DFT results

When Al0.625Ga0.375N/In0.0625Al0.375Ga0.5625N on GaN(0001) is calculated with HSE06 + SOC (remark: this method failed a lab check: barrier for holes), the VBO (first layer relative to the second layer) is -0.158 eV.
When I-42d ZnSiAs2(110) on I4/mmm Ca4Sb2O(001) is calculated with r2SCAN+rVV10 with HSE06 band edges, the VBO (film relative to the substrate) is -0.40 eV and the CBO (film relative to the substrate) is -0.07 eV.
We ran r2SCAN+rVV10 on TiSi2(010) (Cmcm) grown on Zn2SnO4(100) [spinel (110)] (remark: this method failed a lab check: work of separation) and found that its work of separation is 2.24 J m-2.
When the MgCu2/diamond(100) interface is calculated with r²SCAN, the interface energy per unit area is 3.67 J m-2.
We ran r2SCAN+rVV10 with HSE06 band edges on NiAs(10-10) on MoSe2(0001) (remark: this method failed a lab check: a barrier's change between two metals on one substrate) and found that its n-type Schottky barrier is 0.93 eV and its p-type Schottky barrier is 0.47 eV.
When the a-Ga0.9Mg0.1O1.45/Ge insulator-semiconductor interface is calculated with dielectric-dependent PBE0 (remark: a learned potential made the glass; this method failed its lab check), the computed gate dielectric bandgap is 4.827 eV.
We ran a dielectric-dependent hybrid + SOC on the LaScO3/Y0.5Bi0.5InO3 heterojunction, coherently strained to (001)-oriented LaInO3 (remark: this method failed a lab check: barrier for electrons) and found that its CBO (second layer relative to the first layer) is -1.364 eV.
When the NbSe2/ML PdS2 contact is calculated with r2SCAN+rVV10, the unrelaxed work of adhesion is 0.292 J m-2, the interface distance d is 3.139 Å, the WF of the contact is 5.776 eV and the ΔE_vac on adding the sheet is -0.272 eV.
We ran r2SCAN+rVV10 on Cu2SnTe3(010) grown on TiSi2(010) (Fddd) and found that its work of separation is 1.54 J m-2, its d_min (film–substrate) is 2.25 Å and its contact potential is 0.06 eV.
We ran r2SCAN+rVV10 on Ni2Si(101) grown on NdGa2(0001) and found that its work of separation is 3.12 J m-2, its d_min (film–substrate) is 2.62 Å and its contact potential is 1.45 eV.
We ran HSE06 + SOC on the AlN/AlGaN (Al content 75%) heterojunction, coherently strained to (0001)-oriented Al0.75Ga0.25N (remark: this method failed a lab check: barrier for holes) and found that its VBO (first layer relative to the second layer) is -0.126 eV.
We ran r2SCAN with HSE06 band edges on the WIr3/Ga2AsSb(001) interface (remark: this method failed its lab check) and found that its n-type Schottky barrier is 0.27 eV and its p-type Schottky barrier is 0.15 eV.
We ran HSE06 + SOC on AlAs0.75P0.25/GaAs0.625P0.375 on GaAs(001) and found that its CBO (second layer relative to the first layer) is 0.224 eV, its VBO (first layer relative to the second layer) is -0.559 eV, its computed Eg(first layer) is 1.941 eV and its computed Eg(second layer) is 1.605 eV.
When monolayer PdSe2 on Nb2CS2 is calculated with r2SCAN+rVV10, the unrelaxed work of adhesion is 0.317 J m-2, the interface distance d is 2.988 Å, the WF of the contact is 5.939 eV and the ΔE_vac on adding the sheet is -0.450 eV.
When Au(111) on Nb2O5(111) (B-type pentoxide structure) is calculated with r2SCAN+rVV10, the interface spacing is 2.29 Å.
We ran r2SCAN+rVV10 with HSE06 band edges on TiTc(110) on CaHI(001) (remark: this method failed a lab check: a barrier's change between two metals on one substrate) and found that its n-type Schottky barrier is 0.73 eV and its p-type Schottky barrier is 3.18 eV.
When the a-Ho0.9Hf0.1O1.55/GaN insulator-semiconductor interface is calculated with r2SCAN with hybrid band edges (remark: a learned potential made the glass; this method failed a lab check: barrier for electrons; 4f levels left out), the conduction band offset (barrier for electrons) is 1.096 eV.
We ran r2SCAN+rVV10 on ScAlO3(001) grown on SiC(110) (F-43m) and found that its work of separation is 4.07 J m-2, its d_min (film–substrate) is 1.65 Å and its interface dipole is -0.32 eV.
When LiTl(110) grown on LaScO3(001) is calculated with r2SCAN+rVV10 (remark: this method failed a lab check: work of separation), the work of separation is 1.23 J m-2.
When the AgAlSe2(103)/AgAlS2(103) heterointerface is calculated with r2SCAN+rVV10 (remark: not checked against measurements), the VBO (film relative to the substrate) is 0.48 eV and the CBO (film relative to the substrate) is -0.27 eV.
We ran r2SCAN with HSE06 band edges on the TaB2/α-Ga2O3(0001) interface (remark: this method failed its lab check) and found that its n-type Schottky barrier is 0.64 eV and its p-type Schottky barrier is 3.98 eV.
We ran r2SCAN+rVV10 with HSE06 band edges on CoSi2(110) on AgInTe2(110) (remark: this method failed a lab check: a barrier's change between two metals on one substrate) and found that its n-type Schottky barrier is 0.19 eV and its p-type Schottky barrier is 0.61 eV.
When ThRh3(111) grown on Pt(111) is calculated with r2SCAN+rVV10, the work of separation is 4.04 J m-2, the d_min (film–substrate) is 2.57 Å and the contact potential is -1.90 eV.
We ran r²SCAN on a crystalline Zr3Pb gate on a-Al2O3, with 2 O/nm² at the interface (remark: a learned potential made the glass) and found that its work function Φ of the detached electrode is 3.842 eV and its unrelaxed W_sep is 2.340 J m-2.